{"compound": "Ge₂O₆Sn", "space_group": "C222, no. 21", "system": "at the lattice parameters of SnSi₂O₆", "method": "DFT-PBE", "remark": "doubtful", "nearest-neighbor distance averaged over all atoms [Å]": 1.739, "average nearest-neighbor distance at the 4-coordinate Ge site [Å]": 1.717}
{"compound": "2H-Si₀.₅Ge₀.₅", "system": "ε = +2.4% along [112̄0], all other strain components zero", "method": "DFT-PBEsol", "nearest-neighbor distance averaged over all atoms [Å]": 2.404, "d_min(Si–first shell) [Å]": 2.404, "d_max from Si to its first coordination shell [Å]": 2.421}